According to DFT-PBEsol, Sn4TeSeS6 [R3m] has a transverse sound velocity vt of the polycrystalline aggregate of 2.172 km/s and a Debye temperature from elastic constants of 246.4 K.

According to DFT-HSE06, La2Y4SnSiC2 [I4/mmm] has a transverse sound velocity vt of the polycrystalline aggregate of 3.276 km/s and a Debye temperature from elastic constants of 371.3 K.

At the DFT-PBEsol level, CaPbO3 [C2/m] shows a transverse sound velocity vt of the polycrystalline aggregate of 2.016 km/s and a Debye temperature from elastic constants of 273.4 K.

At the DFT-PBEsol level, Hg3In3AsP2Se3 [#8] shows a transverse sound velocity vt of the polycrystalline aggregate of 1.794 km/s and a Debye temperature from elastic constants of 198.7 K.

At the DFT-PBEsol level, Mg4ZnCdS6 [#12] shows a transverse sound velocity vt of the polycrystalline aggregate of 3.584 km/s and a Debye temperature from elastic constants of 456.2 K.

According to DFT-PBEsol, Cs2PdSe2 [Immm] has a transverse sound velocity vt of the polycrystalline aggregate of 1.397 km/s and a Debye temperature from elastic constants of 148.3 K.

At the vdW-DF-C09 level, MgRuGa [#47] shows a transverse sound velocity vt of the polycrystalline aggregate of 2.965 km/s and a Debye temperature from elastic constants of 374.6 K.

According to DFT-PBEsol, W2RuPt3Ni2 [Fmmm] has a transverse sound velocity vt of the polycrystalline aggregate of 2.570 km/s and a Debye temperature from elastic constants of 357.7 K.

At the MACE-MPA-0 (machine-learned potential) level, Cs2Rb2TlBr5 [#5] shows a transverse sound velocity vt of the polycrystalline aggregate of 1.228 km/s and a Debye temperature from elastic constants of 114.5 K.

At the DFT-PBEsol level, Al5As3Sb2 [I-4m2] shows a transverse sound velocity vt of the polycrystalline aggregate of 2.936 km/s and a Debye temperature from elastic constants of 331.7 K.

At the DFT-PBEsol level, Fe2Ga3 [P-3m1] shows a transverse sound velocity vt of the polycrystalline aggregate of 2.870 km/s and a Debye temperature from elastic constants of 393.7 K.

According to DFT-PBEsol, AlGa4N3O3 [#25] has a transverse sound velocity vt of the polycrystalline aggregate of 3.114 km/s and a Debye temperature from elastic constants of 452.0 K.